Relaxed structures from a DFT study of an adlayer of hfac on Al/Cu-terminated η2-CuAl(001) (axes b < c < a)

They can include metastable forms and reference structures, such as a clean host or a free molecule. Learned potentials proposed many of the starting structures, and made any amorphous part.

A slab (Al72C25Cu66F30H5O10), relaxed in rev-vdW-DF2 with the first 96 atoms held:
208
Lattice="12.7364 0 0 -3.9308 11.6078 0 0 0 32.5" pbc="T T F"
Al 2.988 1.012 6
Al 9.356 1.012 6
Cu 0.957 2.48 6.026
Cu 7.325 2.48 6.026
Al 1.677 4.881 6
Al 8.045 4.881 6
Cu -0.354 6.35 6.026
Cu 6.015 6.35 6.026
Al 0.367 8.75 6
Al 6.735 8.75 6
Cu -1.664 10.219 6.026
Cu 4.704 10.219 6.026
Al 0.236 0.08 6.053
Al 6.604 0.08 6.053
Al -1.074 3.949 6.053
Al 5.294 3.949 6.053
Al -2.385 7.819 6.053
Al 3.984 7.819 6.053
Cu 3.058 3.192 7.314
Cu 9.426 3.192 7.314
Cu 1.748 7.061 7.314
Cu 8.116 7.061 7.314
Cu 0.438 10.931 7.314
Cu 6.806 10.931 7.314
Cu 5.284 1.789 7.399
Cu 11.652 1.789 7.399
Cu 3.973 5.659 7.399
Cu 10.341 5.659 7.399
Cu 2.663 9.528 7.399
Cu 9.031 9.528 7.399
Al 0.909 2.464 8.638
Al 7.277 2.464 8.638
Al -0.401 6.334 8.638
Al 5.967 6.334 8.638
Al -1.711 10.203 8.638
Al 4.657 10.203 8.638
Al 3.487 1.181 8.86
Al 9.855 1.181 8.86
Al 2.177 5.05 8.86
Al 8.545 5.05 8.86
Al 0.866 8.919 8.86
Al 7.235 8.919 8.86
Al 4.754 3.767 9.083
Al 11.123 3.767 9.083
Al 3.444 7.636 9.083
Al 9.812 7.636 9.083
Al 2.134 11.505 9.083
Al 8.502 11.505 9.083
Cu 1.69 0.572 10.321
Cu 8.059 0.572 10.321
Cu 0.38 4.442 10.321
Cu 6.748 4.442 10.321
Cu -0.93 8.311 10.321
Cu 5.438 8.311 10.321
Cu 2.605 3.039 10.406
Cu 8.974 3.039 10.406
Cu 1.295 6.908 10.406
Cu 7.663 6.908 10.406
Cu -0.015 10.777 10.406
Cu 6.353 10.777 10.406
Al 3.986 1.35 11.72
Al 10.354 1.35 11.72
Al 0.37 2.282 11.668
Al 6.738 2.282 11.668
Cu 4.707 3.75 11.694
Cu 11.075 3.75 11.694
Al 2.676 5.219 11.72
Al 9.044 5.219 11.72
Al -0.941 6.151 11.668
Al 5.427 6.151 11.668
Cu 3.397 7.62 11.694
Cu 9.765 7.62 11.694
Al 1.366 9.088 11.72
Al 7.734 9.088 11.72
Al -2.251 10.02 11.668
Al 4.117 10.02 11.668
Cu 2.086 11.489 11.694
Cu 8.455 11.489 11.694
Cu 1.75 0.593 12.982
Cu 8.119 0.593 12.982
Cu 0.44 4.462 12.982
Cu 6.808 4.462 12.982
Cu -0.87 8.331 12.982
Cu 5.498 8.331 12.982
Cu 2.666 3.059 13.067
Cu 9.034 3.059 13.067
Cu 1.355 6.928 13.067
Cu 7.723 6.928 13.067
Cu 0.045 10.798 13.067
Cu 6.413 10.798 13.067
Al 4.659 3.734 14.305
Al 11.028 3.734 14.305
Al 3.349 7.604 14.305
Al 9.717 7.604 14.305
Al 2.039 11.473 14.305
Al 8.407 11.473 14.305
Al 0.866 2.485 14.535
Al 5.882 6.308 14.538
Al -1.715 10.125 14.526
Al 7.231 2.442 14.618
Al -0.417 6.306 14.578
Al 4.593 10.208 14.58
Al 9.806 1.174 14.705
Al 2.161 5.039 14.719
Al 8.501 5.03 14.707
Al 0.864 8.904 14.722
Al 7.225 8.917 14.687
Al 3.52 1.19 14.776
Cu 1.383 0.418 15.813
Cu 11.787 1.881 15.964
Cu 10.514 5.645 16.005
Cu 6.324 4.25 16.136
Cu 4.118 5.732 16.084
Cu -1.345 8.139 16.107
Cu 4.984 8.18 16.114
Cu 2.822 9.595 16.107
Cu 9.224 9.676 16.063
Cu 7.633 0.465 16.177
Cu 5.466 1.809 16.232
Cu -0.065 4.295 16.155
Al 9.031 7.361 17.011
Cu 7.108 8.985 17.113
Cu 9.847 1.071 17.18
Cu 8.487 4.893 17.168
Cu 2.043 5.042 17.207
Cu 0.767 8.901 17.209
Cu 3.334 1.178 17.325
Al 1.276 2.578 17.319
Al 6.425 6.457 17.278
Al 0.027 6.506 17.438
Al -1.265 10.32 17.393
Al 5.05 10.341 17.416
Al 7.709 2.563 17.643
Al 10.584 3.5 17.627
Al 4.16 3.623 17.563
Al 2.89 7.463 17.719
Al 8.184 11.475 17.663
Al 1.515 11.279 17.773
O 0.633 1.164 18.417
C 1.958 0.747 18.859
O -1.049 6.062 18.867
O 5.654 6.428 18.884
O 4.068 10.494 18.944
O 4.444 3.964 19.31
O 8.496 10.497 19.259
C -1.919 10.892 19.323
O 7.232 2.544 19.38
O 11.171 3.33 19.418
O 3.219 7.746 19.489
O 1.45 11.408 19.636
F 1.803 2.887 19.868
F 8.046 7.556 19.872
C -3.124 10.382 19.856
F 10.373 0.113 20.048
F 7.959 5.399 19.995
H -1.038 10.735 19.952
C 2.244 1.599 20.08
C -1.119 6.16 20.144
C 5.922 6.646 20.13
F -0.378 8.447 20.099
F 6.254 9.546 20.188
C 4.301 10.825 20.176
F 3.568 1.643 20.308
C 7.383 6.525 20.494
F 0.99 6.807 20.534
C 7.011 2.88 20.609
C 11.263 3.817 20.593
C 4.749 3.969 20.556
C 5.732 10.712 20.626
C -0.27 7.266 20.748
C 3.771 7.711 20.662
C 2.025 11.48 20.79
F 2.721 5.132 20.973
C -1.536 5.156 20.997
C 5.03 7.23 21.009
F 9.169 2.034 21.091
C 3.375 11.315 21.062
F 1.659 1.178 21.217
C 5.912 3.51 21.158
F -2.75 8.372 21.153
C -3.17 9.663 21.234
F 11.842 1.617 21.391
F 1.9 8.942 21.489
C 8.136 2.701 21.629
C 3.676 4.41 21.573
C -0.98 2.897 21.747
F 8.324 9.655 21.738
F 7.635 6.594 21.807
C 2.96 8.21 21.873
F -0.03 10.977 21.884
H 5.346 7.355 22.042
F 5.901 10.797 21.953
F 0.251 3.325 22.127
F 8.593 3.909 22.059
H -1.501 5.357 22.066
F -0.44 7.466 22.059
F -2.38 10.273 22.13
H 3.7 11.44 22.087
C 1.148 11.597 22.068
F 3.077 3.363 22.189
H 5.96 3.654 22.237
F 4.833 1.259 22.455
F 4.225 5.134 22.584
F 2.496 7.213 22.662
F 3.741 8.972 22.69
F 7.739 2.048 22.752
F 10.972 2.991 22.846
F 1.753 11.011 23.13

A slab (Al72C25Cu66F30H5O10), relaxed in rev-vdW-DF2 with the first 96 atoms held:
208
Lattice="12.7364 0 0 -3.9308 11.6078 0 0 0 32.5" pbc="T T F"
Al 2.988 1.012 6
Al 9.356 1.012 6
Cu 0.957 2.48 6.026
Cu 7.325 2.48 6.026
Al 1.677 4.881 6
Al 8.045 4.881 6
Cu -0.354 6.35 6.026
Cu 6.015 6.35 6.026
Al 0.367 8.75 6
Al 6.735 8.75 6
Cu -1.664 10.219 6.026
Cu 4.704 10.219 6.026
Al 0.236 0.08 6.053
Al 6.604 0.08 6.053
Al -1.074 3.949 6.053
Al 5.294 3.949 6.053
Al -2.385 7.819 6.053
Al 3.984 7.819 6.053
Cu 3.058 3.192 7.314
Cu 9.426 3.192 7.314
Cu 1.748 7.061 7.314
Cu 8.116 7.061 7.314
Cu 0.438 10.931 7.314
Cu 6.806 10.931 7.314
Cu 5.284 1.789 7.399
Cu 11.652 1.789 7.399
Cu 3.973 5.659 7.399
Cu 10.341 5.659 7.399
Cu 2.663 9.528 7.399
Cu 9.031 9.528 7.399
Al 0.909 2.464 8.638
Al 7.277 2.464 8.638
Al -0.401 6.334 8.638
Al 5.967 6.334 8.638
Al -1.711 10.203 8.638
Al 4.657 10.203 8.638
Al 3.487 1.181 8.86
Al 9.855 1.181 8.86
Al 2.177 5.05 8.86
Al 8.545 5.05 8.86
Al 0.866 8.919 8.86
Al 7.235 8.919 8.86
Al 4.754 3.767 9.083
Al 11.123 3.767 9.083
Al 3.444 7.636 9.083
Al 9.812 7.636 9.083
Al 2.134 11.505 9.083
Al 8.502 11.505 9.083
Cu 1.69 0.572 10.321
Cu 8.059 0.572 10.321
Cu 0.38 4.442 10.321
Cu 6.748 4.442 10.321
Cu -0.93 8.311 10.321
Cu 5.438 8.311 10.321
Cu 2.605 3.039 10.406
Cu 8.974 3.039 10.406
Cu 1.295 6.908 10.406
Cu 7.663 6.908 10.406
Cu -0.015 10.777 10.406
Cu 6.353 10.777 10.406
Al 3.986 1.35 11.72
Al 10.354 1.35 11.72
Al 0.37 2.282 11.668
Al 6.738 2.282 11.668
Cu 4.707 3.75 11.694
Cu 11.075 3.75 11.694
Al 2.676 5.219 11.72
Al 9.044 5.219 11.72
Al -0.941 6.151 11.668
Al 5.427 6.151 11.668
Cu 3.397 7.62 11.694
Cu 9.765 7.62 11.694
Al 1.366 9.088 11.72
Al 7.734 9.088 11.72
Al -2.251 10.02 11.668
Al 4.117 10.02 11.668
Cu 2.086 11.489 11.694
Cu 8.455 11.489 11.694
Cu 1.75 0.593 12.982
Cu 8.119 0.593 12.982
Cu 0.44 4.462 12.982
Cu 6.808 4.462 12.982
Cu -0.87 8.331 12.982
Cu 5.498 8.331 12.982
Cu 2.666 3.059 13.067
Cu 9.034 3.059 13.067
Cu 1.355 6.928 13.067
Cu 7.723 6.928 13.067
Cu 0.045 10.798 13.067
Cu 6.413 10.798 13.067
Al 4.659 3.734 14.305
Al 11.028 3.734 14.305
Al 3.349 7.604 14.305
Al 9.717 7.604 14.305
Al 2.039 11.473 14.305
Al 8.407 11.473 14.305
Al 5.889 6.293 14.498
Al 0.864 2.458 14.602
Al 2.163 5.038 14.646
Al -0.447 6.308 14.584
Al -1.703 10.2 14.635
Al 4.656 10.221 14.627
Al 3.455 1.168 14.705
Al 9.825 1.16 14.743
Al 7.313 2.465 14.659
Al 8.496 5.066 14.729
Al 0.841 8.904 14.708
Al 7.212 8.882 14.718
Cu 5.448 1.81 16.026
Cu 4.128 5.713 15.996
Cu 1.242 0.424 16.101
Cu 11.766 1.869 16.103
Cu 10.503 5.669 16.082
Cu -1.399 8.17 16.128
Cu 4.986 8.188 16.091
Cu 2.813 9.609 16.069
Cu 9.172 9.602 16.066
Cu 7.624 0.414 16.161
Cu 6.288 4.227 16.203
Cu -0.114 4.253 16.163
Al 3.924 3.446 17.049
Cu 1.997 4.992 17.044
Cu 3.32 1.05 17.172
Cu 9.63 1.169 17.247
Cu 8.446 4.875 17.189
Al 6.525 6.505 17.154
Al 2.649 7.397 17.215
Cu 7.044 8.938 17.192
Cu 0.639 8.961 17.166
Al 9.162 7.392 17.334
Al 1.474 11.294 17.376
Al 7.805 11.307 17.387
Al -0.025 6.497 17.451
Al 1.241 2.551 17.574
Al 10.526 3.526 17.673
Al -1.51 10.31 17.738
Al 7.524 2.575 17.834
Al 4.955 10.283 17.765
O 3.5 7.614 18.771
O 12.588 0.318 18.864
O 6.242 0.373 18.882
O 9.752 7.733 18.977
O -0.484 5.947 19.088
O 1.19 2.881 19.337
O 10.829 3.433 19.473
F 5.069 4.986 19.511
O -1.943 10.329 19.49
O 7.016 3.012 19.611
F 2.9 5.161 19.619
O 4.579 10.115 19.632
C 4.133 7.169 19.786
C 4.046 5.687 20.099
F 0.346 10.608 20.119
C 6.178 0.228 20.163
C 12.483 0.369 20.158
F 8.893 5.488 20.207
C 9.453 7.793 20.238
F 2.159 9.443 20.162
F 7.322 9.935 20.265
F 10.217 0.243 20.422
C -0.462 5.916 20.373
F 7.28 6.935 20.427
F -0.128 8.216 20.419
C 1.067 2.414 20.548
C 1.594 10.568 20.64
C 11.02 3.818 20.684
C 4.772 7.966 20.704
C 4.727 9.359 20.657
C -2.315 10.015 20.692
C 6.701 2.532 20.759
C 8.583 6.684 20.768
C 7.439 11.2 20.763
C 0.354 1.32 20.965
C 6.414 1.214 21.087
C -1.012 4.92 21.15
F 1.549 6.998 21.089
C 0.194 7.087 21.081
C -2.975 8.836 21.073
F 3.229 2.946 21.187
F 9.231 2.386 21.269
F 4.117 5.469 21.417
C 1.94 3.085 21.596
H 5.109 7.505 21.628
F 2.835 0.268 21.69
C 10.239 3.096 21.795
F 1.696 4.403 21.768
F 6.827 4.729 21.75
C -1.731 10.721 21.939
H 0.276 1.172 22.033
C 6.561 3.447 22.004
F 1.518 10.478 21.97
H 6.25 0.977 22.135
F 8.642 6.571 22.106
H 9.5 8.731 22.125
C 4.705 9.896 22.123
F 7.5 11.128 22.096
H -0.961 5.05 22.228
F 4.617 11.225 22.25
F -0.198 7.207 22.365
F 5.307 3.366 22.504
F 10.989 2.259 22.553
F -0.856 9.891 22.568
F 9.727 4.008 22.656
F 1.83 2.526 22.82
F 3.642 9.352 22.773
F 5.797 9.454 22.795
F -2.693 10.961 22.874
F 7.368 3.02 23.006

A slab (Al72C30Cu66F36H6O12), relaxed in rev-vdW-DF2 with the first 96 atoms held:
222
Lattice="12.7364 0 0 -3.9308 11.6078 0 0 0 32.5" pbc="T T F"
Al 2.988 1.012 6
Al 9.356 1.012 6
Cu 0.957 2.48 6.026
Cu 7.325 2.48 6.026
Al 1.677 4.881 6
Al 8.045 4.881 6
Cu -0.354 6.35 6.026
Cu 6.015 6.35 6.026
Al 0.367 8.75 6
Al 6.735 8.75 6
Cu -1.664 10.219 6.026
Cu 4.704 10.219 6.026
Al 0.236 0.08 6.053
Al 6.604 0.08 6.053
Al -1.074 3.949 6.053
Al 5.294 3.949 6.053
Al -2.385 7.819 6.053
Al 3.984 7.819 6.053
Cu 3.058 3.192 7.314
Cu 9.426 3.192 7.314
Cu 1.748 7.061 7.314
Cu 8.116 7.061 7.314
Cu 0.438 10.931 7.314
Cu 6.806 10.931 7.314
Cu 5.284 1.789 7.399
Cu 11.652 1.789 7.399
Cu 3.973 5.659 7.399
Cu 10.341 5.659 7.399
Cu 2.663 9.528 7.399
Cu 9.031 9.528 7.399
Al 0.909 2.464 8.638
Al 7.277 2.464 8.638
Al -0.401 6.334 8.638
Al 5.967 6.334 8.638
Al -1.711 10.203 8.638
Al 4.657 10.203 8.638
Al 3.487 1.181 8.86
Al 9.855 1.181 8.86
Al 2.177 5.05 8.86
Al 8.545 5.05 8.86
Al 0.866 8.919 8.86
Al 7.235 8.919 8.86
Al 4.754 3.767 9.083
Al 11.123 3.767 9.083
Al 3.444 7.636 9.083
Al 9.812 7.636 9.083
Al 2.134 11.505 9.083
Al 8.502 11.505 9.083
Cu 1.69 0.572 10.321
Cu 8.059 0.572 10.321
Cu 0.38 4.442 10.321
Cu 6.748 4.442 10.321
Cu -0.93 8.311 10.321
Cu 5.438 8.311 10.321
Cu 2.605 3.039 10.406
Cu 8.974 3.039 10.406
Cu 1.295 6.908 10.406
Cu 7.663 6.908 10.406
Cu -0.015 10.777 10.406
Cu 6.353 10.777 10.406
Al 3.986 1.35 11.72
Al 10.354 1.35 11.72
Al 0.37 2.282 11.668
Al 6.738 2.282 11.668
Cu 4.707 3.75 11.694
Cu 11.075 3.75 11.694
Al 2.676 5.219 11.72
Al 9.044 5.219 11.72
Al -0.941 6.151 11.668
Al 5.427 6.151 11.668
Cu 3.397 7.62 11.694
Cu 9.765 7.62 11.694
Al 1.366 9.088 11.72
Al 7.734 9.088 11.72
Al -2.251 10.02 11.668
Al 4.117 10.02 11.668
Cu 2.086 11.489 11.694
Cu 8.455 11.489 11.694
Cu 1.75 0.593 12.982
Cu 8.119 0.593 12.982
Cu 0.44 4.462 12.982
Cu 6.808 4.462 12.982
Cu -0.87 8.331 12.982
Cu 5.498 8.331 12.982
Cu 2.666 3.059 13.067
Cu 9.034 3.059 13.067
Cu 1.355 6.928 13.067
Cu 7.723 6.928 13.067
Cu 0.045 10.798 13.067
Cu 6.413 10.798 13.067
Al 4.659 3.734 14.305
Al 11.028 3.734 14.305
Al 3.349 7.604 14.305
Al 9.717 7.604 14.305
Al 2.039 11.473 14.305
Al 8.407 11.473 14.305
Al -0.488 6.272 14.508
Al 5.968 6.329 14.644
Al -1.721 10.212 14.599
Al 4.675 10.16 14.614
Al 3.445 1.16 14.687
Al 9.846 1.154 14.712
Al 0.915 2.489 14.672
Al 7.335 2.49 14.702
Al 8.513 5.046 14.716
Al 2.127 5.061 14.723
Al 0.862 8.885 14.684
Al 7.206 8.9 14.714
Cu 5.366 1.937 15.931
Cu 7.676 0.38 16.03
Cu -1.368 8.188 16.034
Cu 9.193 9.557 16.045
Cu 1.262 0.418 16.087
Cu 11.78 1.865 16.09
Cu 4.13 5.689 16.068
Cu 10.502 5.655 16.064
Cu 2.83 9.601 16.058
Cu 6.295 4.293 16.157
Cu 4.974 8.139 16.181
Cu -0.111 4.217 16.258
Cu 0.667 8.994 17.115
Cu 3.261 1.224 17.153
Cu 9.607 1.206 17.171
Cu 2.038 4.869 17.165
Cu 8.355 4.977 17.175
Al 0.077 6.513 17.175
Al 2.716 7.367 17.241
Cu 7.051 8.847 17.17
Al 1.473 11.445 17.183
Al 9.14 7.343 17.312
Al 7.796 11.27 17.256
Al 4.147 3.569 17.525
Al 10.477 3.573 17.616
Al -1.398 10.338 17.682
Al 6.213 6.43 17.825
Al 4.965 10.252 17.832
Al 1.163 2.527 17.872
Al 7.404 2.547 17.934
O 6.371 0.909 18.525
O 0.084 0.134 18.715
O -2.51 7.573 18.798
O 3.276 7.69 18.919
O 5.018 3.967 19.001
F 2.007 10.011 19.329
O 10.88 3.805 19.38
F 8.421 9.268 19.448
F 10.9 1.28 19.479
O 5.785 6.744 19.533
O -1.736 10.207 19.54
O 7.404 3.287 19.57
O 0.845 2.718 19.741
O 4.55 10.228 19.755
C 6.208 0.694 19.858
F 1.6 5.744 19.893
F 0.31 11.172 19.88
C -3.837 11.477 19.976
F 3.594 1.98 20.102
F 9.088 5.403 20.062
C -2.518 7.476 20.067
C 2.944 7.711 20.148
F 8.929 1.455 20.234
F 0.652 7.681 20.247
C 1.62 11.024 20.164
F 6.838 10.466 20.259
C 5.165 3.797 20.357
C 8.156 10.228 20.362
C 10.189 1.811 20.51
C 10.582 3.287 20.537
F 7.976 7.184 20.458
C 6.578 3.006 20.645
C 1.729 6.897 20.572
C 9.161 6.589 20.671
C -1.568 9.618 20.68
C 6.283 1.572 20.84
C 0.755 2.053 20.839
C 5.562 6.267 20.754
C 3.966 3.02 20.892
F 2.916 3.862 20.926
C 4.223 9.705 20.881
C 0.5 0.699 20.988
C -1.864 8.311 20.959
C 5.181 5.047 21.14
C 3.437 8.576 21.096
O -0.88 5.835 21.301
F 1.726 10.628 21.431
F 10.529 1.187 21.648
F 8.405 9.77 21.59
F 6.167 8.394 21.66
H 6.05 1.229 21.841
C 10.7 3.833 21.786
F 1.701 6.645 21.884
F 3.105 0.005 21.968
H 0.415 0.316 22
C 7.228 3.409 22.026
F 7.8 4.602 22.019
F 9.296 6.468 22.001
C 5.841 7.138 21.999
H -1.797 7.986 21.99
C -1.193 10.332 22.038
F 4.168 2.55 22.135
C -1.414 5.076 22.102
H 3.095 8.402 22.105
F 0.92 4.043 22.236
H 5.011 4.918 22.207
F 7.975 0.086 22.251
C 0.86 2.715 22.253
C 4.549 10.454 22.258
F 8.192 2.524 22.389
H 10.357 3.23 22.619
F -0.197 9.624 22.625
F 5.847 10.57 22.576
F 6.851 6.695 22.78
F 1.93 2.239 22.921
F 4.776 7.159 22.855
F -2.233 10.272 22.914
F -0.198 2.336 23.023
F 6.339 3.374 23.055
F 3.962 9.809 23.298
C -1.423 5.465 23.629
F -1.223 6.792 23.779
F 10.125 5.152 24.202
F -0.463 4.832 24.337

A slab (Al72C30Cu66F36H6O12), relaxed in rev-vdW-DF2 with the first 96 atoms held:
222
Lattice="12.7364 0 0 -3.9308 11.6078 0 0 0 32.5" pbc="T T F"
Al 2.988 1.012 6
Al 9.356 1.012 6
Cu 0.957 2.48 6.026
Cu 7.325 2.48 6.026
Al 1.677 4.881 6
Al 8.045 4.881 6
Cu -0.354 6.35 6.026
Cu 6.015 6.35 6.026
Al 0.367 8.75 6
Al 6.735 8.75 6
Cu -1.664 10.219 6.026
Cu 4.704 10.219 6.026
Al 0.236 0.08 6.053
Al 6.604 0.08 6.053
Al -1.074 3.949 6.053
Al 5.294 3.949 6.053
Al -2.385 7.819 6.053
Al 3.984 7.819 6.053
Cu 3.058 3.192 7.314
Cu 9.426 3.192 7.314
Cu 1.748 7.061 7.314
Cu 8.116 7.061 7.314
Cu 0.438 10.931 7.314
Cu 6.806 10.931 7.314
Cu 5.284 1.789 7.399
Cu 11.652 1.789 7.399
Cu 3.973 5.659 7.399
Cu 10.341 5.659 7.399
Cu 2.663 9.528 7.399
Cu 9.031 9.528 7.399
Al 0.909 2.464 8.638
Al 7.277 2.464 8.638
Al -0.401 6.334 8.638
Al 5.967 6.334 8.638
Al -1.711 10.203 8.638
Al 4.657 10.203 8.638
Al 3.487 1.181 8.86
Al 9.855 1.181 8.86
Al 2.177 5.05 8.86
Al 8.545 5.05 8.86
Al 0.866 8.919 8.86
Al 7.235 8.919 8.86
Al 4.754 3.767 9.083
Al 11.123 3.767 9.083
Al 3.444 7.636 9.083
Al 9.812 7.636 9.083
Al 2.134 11.505 9.083
Al 8.502 11.505 9.083
Cu 1.69 0.572 10.321
Cu 8.059 0.572 10.321
Cu 0.38 4.442 10.321
Cu 6.748 4.442 10.321
Cu -0.93 8.311 10.321
Cu 5.438 8.311 10.321
Cu 2.605 3.039 10.406
Cu 8.974 3.039 10.406
Cu 1.295 6.908 10.406
Cu 7.663 6.908 10.406
Cu -0.015 10.777 10.406
Cu 6.353 10.777 10.406
Al 3.986 1.35 11.72
Al 10.354 1.35 11.72
Al 0.37 2.282 11.668
Al 6.738 2.282 11.668
Cu 4.707 3.75 11.694
Cu 11.075 3.75 11.694
Al 2.676 5.219 11.72
Al 9.044 5.219 11.72
Al -0.941 6.151 11.668
Al 5.427 6.151 11.668
Cu 3.397 7.62 11.694
Cu 9.765 7.62 11.694
Al 1.366 9.088 11.72
Al 7.734 9.088 11.72
Al -2.251 10.02 11.668
Al 4.117 10.02 11.668
Cu 2.086 11.489 11.694
Cu 8.455 11.489 11.694
Cu 1.75 0.593 12.982
Cu 8.119 0.593 12.982
Cu 0.44 4.462 12.982
Cu 6.808 4.462 12.982
Cu -0.87 8.331 12.982
Cu 5.498 8.331 12.982
Cu 2.666 3.059 13.067
Cu 9.034 3.059 13.067
Cu 1.355 6.928 13.067
Cu 7.723 6.928 13.067
Cu 0.045 10.798 13.067
Cu 6.413 10.798 13.067
Al 4.659 3.734 14.305
Al 11.028 3.734 14.305
Al 3.349 7.604 14.305
Al 9.717 7.604 14.305
Al 2.039 11.473 14.305
Al 8.407 11.473 14.305
Al 0.815 2.423 14.515
Al -1.843 10.169 14.507
Al 7.261 2.434 14.563
Al -0.433 6.302 14.576
Al 4.627 10.298 14.605
Al 6.108 6.411 14.684
Al 0.784 8.953 14.717
Al 7.219 8.963 14.694
Al 9.77 1.196 14.786
Al 8.523 4.966 14.911
Al 3.384 1.032 14.956
Al 2.076 4.978 14.952
Cu 4.204 5.693 15.88
Cu 4.972 8.274 15.927
Cu 5.454 1.821 15.973
Cu 6.362 4.333 15.963
Cu 2.808 9.597 15.995
Cu 11.779 1.767 16.075
Cu 10.559 5.567 16.104
Cu 9.151 9.582 16.131
Cu 7.58 0.424 16.241
Cu 1.209 0.488 16.201
Cu -0.045 4.204 16.154
Cu -1.435 8.082 16.159
Cu 2.107 2.804 16.539
Cu -0.903 10.547 16.738
Cu 8.337 3 16.792
Al 8.769 7.072 17.03
Al 2.646 7.314 17.001
Cu 6.974 8.719 17.162
Cu 0.7 8.761 17.156
Cu 9.647 1.046 17.337
Al 1.44 11.225 17.297
Al 7.718 11.195 17.349
Al -0.019 6.372 17.453
Al 10.77 3.337 17.783
Al 4.88 10.143 17.782
F 3.709 3.209 17.898
Al 5.558 6.766 17.856
Al 5.337 3.777 17.994
Al -2.346 9.237 18.308
Al 0.662 1.902 18.503
O 3.764 7.24 18.477
Al 7.495 1.397 18.745
O 9.553 7.605 18.741
O 12.603 0.226 18.912
O 6.165 0.003 18.987
F 2.476 4.951 19.119
O 5.535 5.301 19.143
F 8.094 5.287 19.124
O -0.072 5.875 19.119
O 6.161 2.687 19.204
O -0.775 2.896 19.247
F 10.224 5.086 19.338
F 1.344 9.043 19.546
O 4.405 9.823 19.474
F 7.525 9.456 19.679
F 3.988 1.411 19.817
C 3.272 7.057 19.758
F -0.21 10.502 19.892
C 9.114 5.683 19.962
C 2.742 5.858 20.043
C 9.313 7.13 19.988
O -2.482 9.775 20.017
O 1.499 2.134 20.068
F 6.29 11.209 20.092
C 8.479 11.575 20.243
C 1.933 11.228 20.268
C -0.141 5.616 20.407
C 0.994 10.093 20.357
O 7.941 1.474 20.457
F 9.795 2.961 20.464
C 5.86 5.178 20.476
F 6.116 7.508 20.52
C 7.427 10.572 20.472
C 5.867 2.685 20.62
F 3.636 3.399 20.605
F -0.608 7.882 20.613
C 4.031 9.246 20.616
C -0.606 3.086 20.681
C 4.366 2.289 20.759
C 3.44 8.045 20.754
C 0.58 2.084 21.107
C -0.267 4.464 21.068
F 8.942 5.145 21.148
C -2.746 9.133 21.133
C 6.018 4.052 21.161
C 9.46 7.855 21.151
C 0.028 0.716 21.275
C 6.848 1.604 21.29
F 2.494 5.459 21.265
C 6.004 6.418 21.324
C -0.225 6.809 21.346
C 6.134 0.298 21.38
C 10.745 2.795 21.402
F 0.848 9.66 21.607
F 7.316 10.156 21.728
H 3.124 7.761 21.751
F 10.546 1.578 21.939
F 4.074 1.779 21.968
F 0.895 7.148 22.017
C 4.375 9.815 22.009
F 4.837 11.057 22.006
H -0.265 4.591 22.145
F 7.086 6.417 22.132
H 9.284 7.361 22.102
H 6.177 4.176 22.225
F 4.961 6.519 22.173
F -1.542 10.862 22.195
H 12.481 0.372 22.263
F -1.153 6.586 22.313
H 1.862 11.519 22.334
F 10.522 3.663 22.409
C -2.276 9.773 22.441
C 1.117 2.467 22.545
F 1.877 3.564 22.615
F 5.309 9.045 22.648
C 7.237 2.057 22.748
F 8.054 3.127 22.744
F 3.293 9.763 22.848
F 1.81 1.465 23.106
F -1.512 8.926 23.175
F -3.307 10.114 23.267
F 6.114 2.399 23.45
F 0.033 2.667 23.361
F 7.835 1.103 23.47
